Simulation summary

| compound | space group | functional | shear modulus [GPa] | Young's modulus [GPa] |
|---|---|---|---|---|
| Ca2BN2H | Pnma | r2SCAN meta-GGA | 27 | 71 |